bare Cu(111), surface Cu atom (bonded to 9 Cu, and to C of the adsorbate; 0.1 Å above the adsorbate-free surface's top heavy atom; one of 3 alike) beside reacted tricarbonyl(1,3-cyclohexadiene)ruthenium (split into C8H8O2Ru (on Cu) and CO (on Cu)), coverage 1.14 per nm² / PBEsol ΔSCF on r2SCAN+rVV10 geometries (remark: its lab check passed, but had no case like this; other products may be lower) / core-level Cu 2p3/2 binding energy (from the Fermi level, calibrated to one measured line) 933.02 eV / core-level Cu 2p3/2 binding-energy shift (relative to the substrate's own line) 0.21 eV
rock-salt ZnO doped with 25 at.% Ca (cation basis), σ = 0, single SQS configuration, Zn36Ca12O48 / LDA (remark: the same calculation in r2SCAN+rVV10 missed its lab check) / energy relative to the wurtzite phase 80.4 meV per formula unit
gas-phase reaction SnH(NMe2)3 → Sn(NMe2)3 + H / CCSD(T)//PBE0-D3(BJ) / bond dissociation enthalpy at 298 K 286.0 kJ/mol
Ge:Si (Fd-3m, [Si] = 3.4×10²⁰ cm⁻³, 0.781% of Ge sites), non-SOC calculation, ordered array of neutral impurities, host at its undoped r2SCAN lattice constants, conduction band edge defined at L / TASK on r2SCAN geometries (remark: not checked against measurements) / energy of the conduction valley at Γ relative to the band edge (undoped host) -0.077 eV / change on doping in the energy of the conduction valley at Γ relative to the band edge 0.013 eV / energy of the conduction valley at 0.81 of the way from Γ to X relative to the band edge (undoped host) 0.439 eV / change on doping in the energy of the conduction valley at 0.81 of the way from Γ to X relative to the band edge -0.008 eV
carbon (C) [Fd-3m], substitutional hydrogen impurity (H_C), best-case growth conditions for incorporation, μ_H = -0.71 eV and μ_C = 0.12 eV with the elemental standard states as zero / r2SCAN with HSE06 band edges (remark: not checked against measurements) / formation energy with Fermi level at valence band top (charge +1) 5.43 eV / formation energy with Fermi level at valence band top (charge 0) 6.12 eV / formation energy with Fermi level at valence band top (charge -1) 8.65 eV / formation energy with Fermi level in mid gap 6.00 eV
cubic indium monoarsenide [F-43m], boron interstitial (B_i) / DD-RSH-CAM (remark: a charge may not be stable; a lower state may be missing; this method missed its lab check) / highest stable charge 3 e
hydrogenated amorphous silicon carbon nitride (SiCN:H) with 39 at.% H (model composition Si36N22C28H54), reaction Si-N + HF → Si-F + H-N of one molecule with one Si-N bond, averaged over 3 representative bonds / PBE0-D3(BJ) on r2SCAN+rVV10 geometries (remark: barely checked against measurements; the glass is a bond-switching model; probably about 0.2 eV too low, to judge by coupled cluster on molecules; at some sites the attacked bond doesn't fully break; at some sites a higher saddle may lie on the way) / transition-state energy (relative to the free gas and the empty glass) 0.89 eV / activation barrier (from the molecule's lowest state beside the bond) 1.33 eV
non-crystalline InGaZnO4 formed by cooling at 270 kelvin per picosecond, O atom (bonded to 1 Ga and 3 Zn at 1.87 to 2.43 Å), defect-free quenched configuration #6 / HSE06 on r2SCAN geometries (remark: such values missed their lab check; a learned potential made the glass) / quadrupole coupling C_Q of ¹⁷O -3.62 MHz
Ir [Fm-3m], under a constant hydrostatic pressure of 8 GPa, in shear on (111) along [11-2], other stresses relaxed, stress and strain counted from the hydrostatic state / r2SCAN / strain normal to the plane (at 1.4% shear strain) 0.0 % / strain normal to the plane (at 3.5% shear strain) 0.1 % / strain normal to the plane (at 7% shear strain) 0.4 % / strain normal to the plane (at 10.5% shear strain) 0.8 %
amorphous Ga2O3, one He atom, at one cell's lowest site, centred 2.51 Å from the nearest atom of the undisturbed glass, closest contact He to O 2.54 Å / r2SCAN on r2SCAN+rVV10 geometries (remark: not checked against measurements; a learned potential made the glass) / solution energy (from the free gas, negative if bound) 0.15 eV
gaseous Ir(acac), name: (acetylacetonato)iridium / ωB97M-V//ωB97X-D3(BJ) (remark: a ground state's spin is unsure) / Ir 6s share of the extra electron's orbital in the relaxed anion 66 % / Ir 5d share of the extra electron's orbital in the relaxed anion 8 % / O 2p share of the extra electron's orbital in the relaxed anion 6 % / share of the extra electron's orbital in the relaxed anion that lies outside the free atoms' occupied shells 17 % / root-mean-square radius of the extra electron's orbital in the relaxed anion 2.0 Å
Cl-covered Si(001)-2×1, reaction SiH4(g) + Cl* → SiH3* + HCl(g) (exchange with a surface group; the two bonds swap partners) at a surface Si atom, 2.36 nm² cell / transition-state theory on rev-vdW-DF2//r2SCAN+rVV10 (remark: not checked against measurements; other bonds change too) / log10 of the rate of crossing the barrier in s⁻¹ (from the gas at 1 Torr, per free site, 400 °C) -9.7 / log10 of the rate of crossing the barrier in s⁻¹ (from the gas at 1 Torr, per free site, 600 °C) -6.7 / log10 of the rate of crossing the barrier in s⁻¹ (from the gas at 1 Torr, per free site, 800 °C) -4.8 / log10 of the rate of crossing the barrier in s⁻¹ (from the gas at 1 Torr, per free site, 1000 °C) -3.4
aqueous [Ce(C2H5O7P2)(OH)(H2O)5]⁻, square antiprismatic, doublet, ligand bound by 2 phosphoryl O, protonated at alcohol O and phosphoryl O; ligand, in any protonation state: 1-hydroxyethane-1,1-diphosphonate / B3LYP-D4/C-PCM with no outer waters / shortest bond length from Ce to the ligand's phosphoryl O 2.388 Å / longest bond length from Ce to the ligand's phosphoryl O 2.395 Å / bond length from Ce to hydroxide 2.383 Å / shortest bond length from Ce to water 2.602 Å / longest bond length from Ce to water 2.923 Å
zinc-blende SiGe [F-43m], interstitial H, an ordered alloy, net spin 1 μB at charge 0 and 0 μB at charge -1 / r2SCAN (remark: one charge is never the lowest (negative U); depends on the cell's size) / mass-weighted displacement ΔQ between the charge states (0/-1) 1.39 amu^½ Å / largest displacement of an atom between the charge states (0/-1) 0.12 Å
W substituting for Al at the Σ3 (111)[1-10] symmetric tilt grain boundary in CsCl-type RhAl, one solute atom per 0.61 nm² / RPBE (remark: not checked against measurements; the fracture surfaces are metastable) / Rice-Wang change in the work of separation per solute atom (negative if embrittling) (solute at its most stable site on either fracture surface) -1.22 eV
(0001) face of low quartz (α-SiO2), terminated by geminal silanols at 9.7 per nm², C atom (bonded to 3 H and C; one of 2 alike) of intact adsorbed AlMe2(OiPr), areal coverage of 0.70 per square nanometer / PBEsol ΔSCF on r2SCAN+rVV10 geometries (remark: not checked against measurements) / core-level C 1s binding-energy shift (relative to C bonded to 3 H and C in gaseous AlMe2(OiPr)) -0.51 eV
amorphous Si3N4, surface groups: 4.3 NH2/nm² + 4.3 NH/nm², RuO4 adsorbed on a full inhibitor layer of acetylacetone (enol) (bound by Hacac + NH2* → C5H7O2* + NH3; 3.4 per nm²), less one molecule per cell,, cell footprint 1.16 nm², gas pressure set to 10 Pa / transition-state theory on rev-vdW-DF2//r2SCAN+rVV10 (remark: not checked against measurements; one patch of a glass that a learned potential made; the slab has a lower form; with estimated vibrations) / log10 of the equilibrium fractional coverage by the intact molecule, ignoring reactions (250 °C) -7.6
transition state of the gas-phase protolysis Ir(acac)(CO)2 + H2O2 → Ir(OOH)(CO)2 + Hacac, singlet path; Hacac: acetylacetone (enol), acac: acetylacetonate / ωB97X-D3(BJ) / H-O distance (forming bond) 1.33 Å / H-O Mayer bond order (forming bond) 0.36
acac adlayer on Al/Ir-terminated IrAl(110), 1.02 nm² cell, acac: acetylacetonate / optB88-vdW//rev-vdW-DF2 (remark: not checked against measurements; lies above a mixture of thinner and denser layers in rev-vdW-DF2) / mean formation energy per adsorbate (3.9 per nm², against CH4(g), H2O(g) and H2(g)) 4.33 eV
NiAl(110) slab, Al/Ni-terminated, with adsorbed atomic O / RPBE//rev-vdW-DF2 (remark: the same calculation in rev-vdW-DF2 missed its lab check) / formation energy (against H2O(g) and H2(g)) -0.35 eV
splitting of CH3CH* into CH3* + CH* on the mixed nitrogen/titanium-terminated TiN(100) surface / r2SCAN+rVV10//rev-vdW-DF2 (remark: not checked against measurements) / reaction energy (each species adsorbed separately) 0.47 eV
amorphous 1:3:6 indium-gallium-zinc oxide, O atom (bonded to 4 Zn; 3.36 Å from the defect) at an O vacancy holding two H (charge +2; as one H on metal and a hydroxyl; the missing O was bonded to 1 Ga and 3 Zn; nearest metals Ga at 1.7 Å, Zn at 2.0 Å, Zn at 2.1 Å, Zn at 2.4 Å and Ga at 3.3 Å) / HSE06 on r2SCAN geometries (remark: such values missed their lab check; a learned potential made the glass; includes a lasting rearrangement of the glass; the sign means little, as η is near 1) / quadrupole coupling C_Q of ¹⁷O -1.71 MHz
OH-terminated m-ZrO2(-111) (4.5 bridging OH nm⁻²), C atom (in C9H24N3Zr; bonded to 3 H and N; one of 3 alike) of the adsorbed product of the step O-H* + Zr(NEtMe)4 → O-Zr(NEtMe)3* + HNEtMe, areal coverage of 0.75 per square nanometer / r2SCAN ΔSCF on r2SCAN+rVV10 geometries (remark: not checked against measurements; the product may have lower forms) / core-level C 1s binding-energy shift (relative to C bonded to 3 H and N in gaseous Zr(NEtMe)4) -0.79 eV / initial-state part of the C 1s shift (relative to C bonded to 3 H and N in gaseous Zr(NEtMe)4) 0.36 eV / final-state (screening) part of the C 1s shift (relative to C bonded to 3 H and N in gaseous Zr(NEtMe)4) -1.15 eV
reaction of adsorbed Ti(C2H5)Br3 with adsorbed H to form adsorbed TiBr3 and adsorbed C2H6 on the Al-terminated (110) facet of Al3Ti / rev-vdW-DF2 / Ti-C distance in the transition state (breaking bond) 2.30 Å / C-H distance in the transition state (forming bond) 1.59 Å / magnitude of the transition state's imaginary frequency (rigid slab) 640 cm-1 / net Bader charge on the adsorbate in the transition state -1.54 e / zero-point correction to the forward barrier -0.02 eV
FSG dielectric (SiOF) with [F] = 7 at.% (Si36F8O68), one NH3 molecule, saddle-point configuration at one amorphous cell's bottleneck, nearest atom 2.26 Å from the bottleneck center in the gas-free matrix, minimum penetrant–matrix distance H–O 2.19 Å / r2SCAN+rVV10 (remark: the glass is a bond-switching model; a lower path may be missing) / harmonic wavenumber of the guest with the glass held still (highest mode) 3600 cm-1 / harmonic wavenumber of the guest with the glass held still (2nd highest mode) 3580 cm-1 / harmonic wavenumber of the guest with the glass held still (3rd highest mode) 3450 cm-1 / harmonic wavenumber of the guest with the glass held still (4th highest mode) 1650 cm-1 / harmonic wavenumber of the guest with the glass held still (5th highest mode) 1630 cm-1 / harmonic wavenumber of the guest with the glass held still (6th highest mode) 1120 cm-1
wurtzite-structure GaN containing 8.33 at.% zinc and 4.17 at.% niobium relative to total cations, zero pressure, single Ga42Zn4Nb2N48 SQS realization, uniform (no nucleation or domain walls) switching through the layered hexagonal structure / r2SCAN+rVV10 / mean travel of the anions relative to the cations 1.277 Å / effective charge of an anion over its travel -2.96 e
a-HfO2 (6.7 OH/nm²), methoxo(methyl)bis(methylcyclopentadienyl)hafnium adsorbed on a full inhibitor layer of butanethiol (bound by BuSH + OH* → C4H9S* + H2O; 3.3 per nm²), less one molecule per cell,, lateral cell area: 1.19 nm² / optB88-vdW//r2SCAN+rVV10 (remark: not checked against measurements; one patch of a glass that a learned potential made) / molecular adsorption energy (negative if bound) -1.20 eV
clean Ru(0001) surface, RuO4 adsorbed on a full inhibitor layer of trimethylamine (bound by NMe3 → C3H8N* + ½ H2; 3.2 per nm²), lateral cell area: 1.57 nm² / optB88-vdW//r2SCAN+rVV10 (remark: not checked against measurements) / molecular adsorption energy (negative if bound) -3.90 eV
single silver adatom on suspended monolayer TaS2 (1H polytype) without defects, as adsorbed, periodic sheet model with 48 atoms / rev-vdW-DF2 / work function (on the atom's side) 5.50 eV
the reaction SiHBr3* → SiHBr2* + Br* on Si-terminated TaSi2(10-12) / r2SCAN+rVV10//rev-vdW-DF2 (remark: the same calculation in rev-vdW-DF2 missed its lab check; a lower path, on which other bonds change too, may exist) / activation barrier from the adsorbed reactant 0.39 eV / energy of the transition state relative to the gas-phase reactant -0.12 eV
amorphous In-Ga-Zn oxide (In:Ga:Zn = 1:1:2), O atom (bonded to 1 In, 1 Ga and 2 Zn; 2.96 Å from the defect) at interstitial H (charge +1; as a hydroxyl; nearest metals In at 2.5 Å, Zn at 2.5 Å, In at 2.7 Å, In at 2.7 Å and Zn at 2.7 Å) / HSE06 on r2SCAN geometries (remark: such values missed their lab check; a learned potential made the glass) / quadrupole coupling C_Q of ¹⁷O -2.46 MHz
clean W(110) surface, reaction Hf(NEtMe)4 → Hf(NEtMe)3* + NEtMe* (Hf(NEtMe)4 = tetrakis(ethylmethylamido)hafnium) at a full inhibitor layer of trimethoxy(propyl)silane (bound by Si(nPr)(OMe)3 → SiC5H13O2* + CH2O* + ½ H2; 2.0 per nm²), lateral cell area: 1.48 nm² / rev-vdW-DF2//r2SCAN+rVV10 (remark: not checked against measurements; from a constrained structure, not a true saddle; the inhibitors move aside, over an unknown barrier) / transition-state energy (relative to the separated reactants) 3.38 eV / activation barrier (from the adsorbed state) 4.24 eV / shift of the transition-state energy by the inhibitor (inhibited less uninhibited surface, each at its best site) 6.08 eV